Task: estimate the LDA result for an ultrathin sheet of P-gold(I) bromide (1 monolayer) (remark: doubtful).
Answer: me* 3.36 mₑ

Q: What does PBEsol give for rhombohedral Al₆WO₁₂ (space group R3̄) (remark: doubtful)?
A: The me* is 6.32 mₑ.

Task: estimate the PBE result for orthorhombic Sc₃AlInN₅ (space group Cmcm).
Answer: me* 0.29 mₑ

Q: What does LDA give for cubic LiCaH₃ (space group Pm3̄m)?
A: The me* is 0.45 mₑ.

Q: What does WC give for cubic CsRbPdCl₆ (space group F4̄3m)?
A: The me* is 0.79 mₑ.

Q: What does rev-vdW-DF2 give for monoclinic Pb₈TeSSe₆ (space group P2/m) (remark: doubtful: the gap is so narrow that the bands may be inverted)?
A: The me* is 0.13 mₑ.

Task: estimate the r2SCAN+D3(BJ) result for monoclinic Na₃Li₃CdBr₈ (space group C2/m).
Answer: me* 0.41 mₑ

Task: estimate the PBE result for monoclinic InAlO₃ (space group C2/m).
Answer: me* 0.26 mₑ

Q: What does PBEsol give for monoclinic Ga₂Al₂AsSb₃ (space group Cm)?
A: The me* is 0.05 mₑ.

Task: estimate the r2SCAN result for Zn3CdTeSe3 (space group R3m).
Answer: me* 0.12 mₑ

Q: What does PBEsol give for TiSiO4 (space group Cmmm)?
A: The me* is 0.81 mₑ.

Task: estimate the PBE+D3(BJ) result for orthorhombic Ti₄N₄Cl₃Br (space group Fmm2) (remark: doubtful).
Answer: me* 0.34 mₑ

Q: What does LDA give for hexagonal LiY₃S₃Se₂ (space group P6̄2m)?
A: The me* is 0.52 mₑ.

Q: What does PBE give for Ti3VO8 (space group Cm) (remark: doubtful)?
A: The me* is 4.76 mₑ.

Task: estimate the PBEsol result for rhombohedral InGaS₃ (space group R32).
Answer: me* 0.07 mₑ

Task: estimate the WC result for rorisite (CaFCl) (space group P4/nmm).
Answer: me* 0.70 mₑ